| formula | case | method | remark | result |
|---|---|---|---|---|
| interstitial O near the interface of Si4O5N2 on Si(001) | 0.9 Å into the Si from interface 2, bonded to 2 Si at charge 0, Fermi level at the VBM of Si, against O2 molecules | HSE06 hybrid DFT | one site in one model; not checked against measurements | formation energy of the 0 charge state -4.29 eV |
| free pair of neutral manganese and yttrium atoms | lowest electronic state found, interaction energy divided by the bare nuclear Coulomb repulsion | scalar-relativistic r²SCAN | not checked against measurements | screening function φ(0.25 Å) 0.178; screening function φ(0.3 Å) 0.142; screening function φ(0.35 Å) 0.110; screening function φ(0.4 Å) 0.0870; screening function φ(0.45 Å) 0.0703; screening function φ(0.5 Å) 0.0573 |
| gas-phase reaction CH2NH → HCN + H2 | - | transition-state theory on r²SCAN-D4//PBE0-D3(BJ) with Lindemann falloff | the same calculation in ωB97M-V missed its lab check on main-group rates | log10(k_uni/s⁻¹) at 300 °C, 100 Pa N2 buffer gas -22.4 |
| In2O3 (amorphous) | O atom (bonded to 3 In at 2.02 to 2.19 Å), defect-free, melt-quenched sample 3 | LAK on r²SCAN geometries | such values missed their lab check; a learned potential made the glass | ¹⁷O NMR quadrupolar coupling parameter C_Q 4.63 MHz |